Simulation summary

Within RPBE//rev-vdW-DF2, BH2 adsorbed on Mo(110) precovered with 2.3 (Cp) per nm² (1.75 nm² cell) (remark: the same calculation in rev-vdW-DF2 missed its lab check on clean surfaces; the clean surface's cell may differ in width) is found to have a change in adsorption energy relative to the clean surface (positive = weaker binding) of 0.17 eV. Within HSE06 ΔSCF on r²SCAN geometries, the point defect Re_Al in α-aluminum oxide (R-3c) (charge +4, atom: Al with 6 O at 1.76 to 2.20 Å, 2.9 Å from the defect) (remark: such values missed their lab check, which had only other elements) is found to have an Al 2p core-electron binding energy shift (ΔCEBE) relative to the pristine lattice of 2.11 eV. an interstitial Cr atom in amorphous hydrogenated silicon nitride, a-SiN:H, containing 20 at.% H (charge +2, Fermi level at mid-gap, mean over cells' lowest sites) was studied in r²SCAN+rVV10 on r²SCAN geometries (remark: not checked against measurements; the glass is a bond-switching model; the guest binds to a flaw of the glass in some cells), where its heat of solution relative to bulk Cr equals 1.86 eV and its solution energy relative to a free Cr atom equals -1.89 eV. The V_N-Be_Al associate in AlN (aluminum nitride) (charge +1, spin 1/2, about Cs symmetry, nucleus: Al with 4 N at 1.88 to 1.91 Å, 3.0 Å from the atom with the most spin, mean of 2 alike) was studied in PBEsol on HSE06 geometries, where its integrated spin magnetization in the atom's Voronoi volume equals 0.005 electrons. The reaction O-Al(OMe)2* + H2O → O-Al(OH)(OMe)* + MeOH (co-reactant's ligand exchange; following O-H* + Al(OMe)3 → O-Al(OMe)2* + MeOH; the grafted Al is bonded to one O and one OH of the surface) on hydroxylated α-cristobalite SiO₂(101) (single silanols, 4.9 OH/nm²) (1.63 nm² cell) was studied in transition-state theory on RPBE//r²SCAN+rVV10 (remark: r2SCAN+rVV10 missed its lab check on barriers; the products lie above the transition state), where its log10 of the gas-surface reaction rate per available site (s⁻¹) at a reactant partial pressure of 1 Torr and 400 °C equals 3.8, its log_10 k(100 °C) for barrier crossing by the adsorbed reactant (k in s⁻¹) equals 9.9, its log_10 k(200 °C) for barrier crossing by the adsorbed reactant (k in s⁻¹) equals 10.3, its log_10 k(300 °C) for barrier crossing by the adsorbed reactant (k in s⁻¹) equals 10.5 and its log_10 k(400 °C) for barrier crossing by the adsorbed reactant (k in s⁻¹) equals 10.7. Within transition-state theory with Eckart tunneling on PBE0-D3(BJ)//ωB97X-D3(BJ), the gas-phase ligand exchange Ru(CH2CHCH2)2(cod) + Si2H6 → RuH(CH2CHCH2)(cod) + CH2CHCH2SiH2SiH3 (cod: 1,5-cyclooctadiene) (remark: not checked against measurements) is found to have a log₁₀[k∞(100 °C)/(cm³ molec⁻¹ s⁻¹)] of -28.4, a log₁₀[k∞(200 °C)/(cm³ molec⁻¹ s⁻¹)] of -25.5, a log₁₀[k∞(300 °C)/(cm³ molec⁻¹ s⁻¹)] of -23.5 and a log₁₀[k∞(400 °C)/(cm³ molec⁻¹ s⁻¹)] of -22.2. MoCl₅ on clean Si₀.₅Ge₀.₅(100), p(2×2) reconstruction with asymmetric (buckled) dimers (coverage 0.82 per nm², reacted: split into MoCl3 (on Ge and Si) and 2 × Cl (on Si), 2 Mo-Cl bonds opened) was studied in RPBE-D3//r²SCAN+rVV10 (remark: the same calculation in r2SCAN+rVV10 missed its lab check; one random arrangement of the alloy; other products may be lower), where its E_ads for reactive adsorption from the gas phase (negative if exothermic) equals -3.84 eV. The Si_C-F_C associate in 4H-silicon carbide (P6₃mc) (4H polytype, charge 0, spin 1/2, on the quasi-cubic site of C and the quasi-cubic site of C, about C1 symmetry, nucleus: C with 4 Si at 1.86 to 1.91 Å, 4.98 Å from the atom with the most spin) was studied in r²SCAN on HSE06 geometries, where its integrated spin magnetization in the atom's Voronoi volume equals 0.048 electrons. Within RPBE//rev-vdW-DF2, the reaction CH3CCH* → CH3CC* + H* on Al-terminated Ni2Al3(10-11) (remark: not checked against measurements) is found to have an energy of reaction with all species adsorbed separately of 0.40 eV. The reaction Si-O + H2S → Si-SH + H-O of one molecule with one Si-O bond in F-doped silicon oxide (SiOF) with 7 at.% F (amorphous Si₃₆F₈O₆₈ model) (at one 1.62 Å bond picked as typical, with the attacked Si bonded to 4 O, and the leaving O to 2 Si at an angle of 142° to the bond, in the product) was studied in r²SCAN+rVV10 (remark: the glass is a bond-switching model), where its net Bader charge of the silicon atom under attack equals 3.13 e, its partial charge (Bader) on the leaving O equals -1.49 e, its net Bader charge on the reacting molecule's S equals -0.66 e and its QTAIM charge of the transferred H atom equals 0.65 e. Within optB88-vdW//rev-vdW-DF2, the reaction NiCp2(g) + 5 AlH3(N(CH3)3)(g) → NiAl3(s) + 2 AlCp(g) + 5 N(CH3)3(g) + 15/2 H2(g) (remark: this method missed its lab check, putting depositions too far uphill) is found to have a ΔEel for the reaction of -0.29 eV, a Gibbs reaction energy at 200 °C, all gases at 1 bar each of -5.52 eV, a Gibbs reaction energy at 300 °C, all gases at 1 bar each of -6.54 eV and a Gibbs reaction energy at 400 °C, all gases at 1 bar each of -7.56 eV. Within HSE06-D3//r²SCAN+rVV10, N₂H₄ on the fluorinated rutile TiO₂(110) surface carrying 5.2 terminal and 5.2 bridging F atoms per nm² (coverage 0.87 per nm², intact) (remark: not checked against measurements; depends on the slab's thickness; the surface is metastable, as it has a lower form) is found to have an adsorption energy, negative when adsorption is favourable of -1.12 eV. The point defect Mo_C in diamond (carbon) (charge +1, spin 1/2, about C2v symmetry, nucleus: C with 3 C at 1.50 to 1.54 Å and 1 Mo at 1.86 Å, 1.86 Å from the atom with the most spin, mean of 2 alike) was studied in DD-PBE0 on HSE06 geometries, where its ¹³C isotropic hyperfine parameter a_iso equals -12.8 MHz, its dipolar part of the ¹³C hyperfine interaction, (A∥ − A_iso)/2 equals -1.01 MHz and its integrated spin magnetization in the atom's Voronoi volume equals 0.015 electrons. The Sr_La-Si_La associate in hexagonal lanthana (charge +1, spin 1/2, about C1 symmetry, nucleus: La with 7 O at 2.35 to 2.70 Å, 2.7 Å from the atom with the most spin) was studied in r²SCAN on HSE06 geometries (remark: a lower, rearranged state exists), where its integrated spin magnetization in the atom's Voronoi volume equals -0.005 electrons. Within r²SCAN+rVV10//rev-vdW-DF2, the surface reaction SiCl₃I_ads → SiCl₂I_ads + Cl_ads on C54-type TiSi₂(131) terminated by both Si and Ti atoms (axis convention a < b < c) (remark: not checked against measurements; an adsorbate has partly split) is found to have an energy of reaction with all species adsorbed separately of -1.57 eV. Within PBEsol ΔSCF on r²SCAN+rVV10 geometries, a surface Hf atom (bonded to 5 O and H; 0.9 Å below the adsorbate-free surface's top heavy atom; one of 2 alike) beside reacted GeH4 (split into GeH3 (on O) and H (on Hf)) on clean (001) face of HfO₂ in the monoclinic phase (coverage 0.95 per nm²) (remark: its lab check passed, but had no case like this; the surface is metastable, as it has a lower form; other products may be lower; less sure for a transition metal in a compound) is found to have a XPS chemical shift of Hf 4f7/2 from the substrate component of 0.01 eV. polar orthorhombic (Pca21) HfO2 with Er on 6.25% of the cation sites and compensating vacancies on 1.56% of the O sites ((111) film at -2% biaxial strain, one quasi-random Hf30Er2O63 cell, lowest unconstrained path found for polarization reversal in 32 formula units) was studied in HSE06 on r²SCAN+rVV10 geometries (remark: not checked against measurements), where its polarization reversal barrier equals 35.0 meV per formula unit. Within RPBE on r²SCAN geometries, the point defect Fe_P in MoP (molybdenum phosphide) (P-6m2) (rich limits set by the pure elements or spontaneous vacancies, ignoring other compounds) (remark: not checked against measurements) is found to have a Fe impurity formation energy in the Mo-rich limit, referenced to bulk Fe of 1.67 eV and a Fe impurity formation energy in the P-rich limit, referenced to bulk Fe of 2.92 eV. an extra Ir atom in amorphous Y2O3 (Fermi level at mid-gap) was studied in DD-PBE0 on r²SCAN geometries (remark: not checked against measurements; a learned potential made the glass), where its stable charge state q equals 1 e. initially bare bixbyite Y2O3(111), after replacing 4.6 O per nm² by S (1.94 nm² cell) was studied in r²SCAN+rVV10 (remark: a rebuilt layer, which a real surface needn't reach), where its vacuum potential energy step change from the unmodified surface, relative to the deep-slab potential equals 1.90 eV. Within TASK, an O vacancy near the interface of HfO2/SiO2 on Si(001) (model 2) (1.1 Å into the amorphous HfO2 from interface 3, the second interface of SiO2 with HfO2, at a site bonded to 2 Hf + 1 Si) (remark: one site in one model; one charge is only metastable; includes a wider rearrangement of the stack; not converged with the cell's size; a lower structure may be missing; the same calculation in HSE06 missed its lab check) is found to have a +2/+1 trap level above the silicon valence band edge of 1.96 eV. a Si dangling bond (backed by two C and one N) with added OH near the interface of nitrided SiO2 on 4H-SiC(11-20) (0.7 Å into the 4H-SiC from interface 1) was studied in DFT-HSE06 (remark: one site in one model; the site was built around H, so may be tight; a lower structure may be missing; its depth differs with its charge; not checked against measurements), where its free-radical OH binding energy (positive for binding), total charge 0 unchanged equals 5.50 eV, its binding energy (positive if bound) relative to a free OH radical (Fermi level at the VBM of 4H-SiC) equals 4.11 eV, its binding energy (positive if bound) relative to a free OH radical (Fermi level at mid-gap of 4H-SiC) equals 5.50 eV and its binding energy (positive if bound) relative to a free OH radical (Fermi level at the CBM of 4H-SiC) equals 5.12 eV. Within PW6B95-D3(BJ)//ωB97X-D3(BJ), the formation of W(NH₂NH)(OH)F₄ from WOF₄ and N₂H₄ via gas-phase addition (remark: not checked against measurements) is found to have a ΔrH(298 K) of -36.9 kJ mol⁻¹. Within ωB97X-D3(BJ), the activated complex of the insertion B(CH₃)₃(g) + GeH₂(g) → CH₃B(CH₃)GeH₂CH₃(g) (singlet path, step 2 of 2) is found to have a B-C bond length (bond that breaks during the reaction) of 1.74 Å, a B-C MBO (bond broken on reaction) of 0.82, a B-Ge bond distance (bond that forms during the reaction) of 2.03 Å, a Mayer bond order for the boron–germanium bond established in the course of the reaction of 0.84, a Ge-C bond distance (bond that forms during the reaction) of 2.28 Å and a Mayer bond order for the germanium–carbon bond established in the course of the reaction of 0.41. Within r²SCAN ΔSCF on r²SCAN+rVV10 geometries, a surface Ga atom (bonded to 3 N, and to S of the adsorbate; 0.1 Å below the adsorbate-free surface's top heavy atom) beside intact adsorbed EtSH on bare GaN (10-10) substrate (coverage 1.01 per nm²) (remark: its lab check passed, but had no case like this; at best metastable, as a reacted form is lower) is found to have a XPS chemical shift of Ga 2p3/2 from the substrate component of 0.38 eV, a Ga 2p3/2 CLS in the initial-state approximation, relative to the substrate peak of 0.37 eV and a ΔBE_final(Ga 2p3/2) vs. substrate peak of 0.01 eV. Within ωB97X-D3(BJ), the Ir(Me-amd)(CO)·HI reactant complex preceding gas-phase oxidative addition to give IrH(Me-amd)I(CO) (singlet; Me-amd: N,N'-dimethylacetamidinate) is found to have an I-H bond length (bond that breaks during the reaction) of 1.62 Å, an I-H MBO (bond broken on reaction) of 0.93, an Ir-I bond distance (bond that forms during the reaction) of 2.56 Å, a Mayer bond order for the iridium–iodine bond established in the course of the reaction of 0.67, an Ir-H bond distance (bond that forms during the reaction) of 3.35 Å and a Mayer bond order for the iridium–hydrogen bond established in the course of the reaction of 0.03. A Ga atom (bonded to 4 O; 3.22 Å from the defect) at interstitial H (charge -1; as H on metal; nearest metals Zn at 1.7 Å, Zn at 1.7 Å, Zn at 2.8 Å, Zn at 3.1 Å and Ga at 3.2 Å) in amorphous Ga-Zn oxide (Ga:Zn = 1:1) was studied in DFT-r2SCAN (remark: such values missed their lab check; a learned potential made the glass; usually not the lowest form at this charge; the sign means little, as η is near 1), where its gallium-71 quadrupolar coupling C_Q equals -15.7 MHz and its EFG asymmetry parameter η equals 0.94. Within B3LYP-D4/C-PCM with no outer waters, [WO₃(C₂H₄O₂)(H₂O)]2- in aqueous media (distorted octahedral, singlet, ligand bound by 2 alcohol O; ligand, in any protonation state: ethylene glycol) is found to have an O–H bond length for the most positively charged H of 0.970 Å, a ZPVE of 249.6 kJ mol⁻¹ and a tungsten coordination number (CN) of 6. An In atom (with a share of the trapped electrons; neighbours O at 2.15, 2.18, 2.23 and 2.27 Å; nearest metal In at 2.77 Å; 3.96 Å from the defect) at interstitial H (charge -1; as a hydroxyl; nearest metals Ga at 2.4 Å, In at 2.5 Å, In at 2.6 Å, Ga at 2.6 Å and Ga at 2.8 Å) in In-Ga-O in the amorphous phase (In:Ga at. ratio 1:1) was studied in r²SCAN ΔSCF (remark: not checked against measurements; a learned potential made the glass; it may ionize in a larger cell; metals trap two of the electrons, and in HSE06 such forms are almost never as stable as charge +1; includes a lasting rearrangement of the glass; without the cell's charged background, about 0.2 eV higher per unit of positive charge), where its In 3d chemical shift in binding energy, referenced to the average of all In sites in the defect-free film equals -0.58 eV. monoclinic (P21/c) ZrO2 with Ho on 12.5% of the cation sites and compensating vacancies on 3.12% of the O sites (stress-free, one quasi-random Zr28Ho4O62 cell) was studied in DFT (LDA), where its average clamped static dielectric constant equals 19.0, its smallest principal static relative permittivity, strain-clamped equals 16.4, its intermediate principal component of the static permittivity tensor (clamped) equals 19.4 and its largest principal static εr at constant strain equals 21.2. Within DFT-HSE06, the V_B-C_As associate in c-boron arsenide (in its lowest form at each charge) (remark: not checked against measurements) is found to have a ΔEf (q = 0) at a hydrostatic volume change ΔV/V0 = -1.5% of -178 meV, a ΔEf (q = 0) at a hydrostatic volume change ΔV/V0 = +1.5% of 162 meV, a formation energy relative to the unstrained crystal at -2% biaxial strain in the (001) plane, most stable orientation, defect charge 0 of -431 meV, a formation energy relative to the unstrained crystal at +2% biaxial strain in the (001) plane, most stable orientation, defect charge 0 of 266 meV, a strain-induced shift in formation energy for the lowest-energy defect orientation, uniaxial stress along [110], -1% strain, q = 0 of -135 meV and a strain-induced shift in formation energy for the lowest-energy defect orientation, uniaxial stress along [110], +1% strain, q = 0 of 31 meV. the cleavage of the Si-N bond in Si(NH₂)(OH)₂-NHSiH₃ (Si3N4 cluster model) by aqueous HF in the presence of HCl (3 further explicit waters, etchant at 1 mol/L, its parts already together, associative path) was studied in LC-ωPBE-D3(BJ)/SMD//B3LYP-D4 (remark: this method missed its lab check; no saddle was found, so a constrained structure stands in for it), where its Gibbs free energy of TS3 (Si-N bond cleavage) relative to the separated reactants at 25 °C equals -54.8 kJ mol⁻¹.